Simulation summary

The (101) surface of BaCuSF (P4/nmm) (ending in S over CuF, from the bulk band edges) was studied in hybrid DFT (HSE06), where its ionization energy equals 4.39 eV.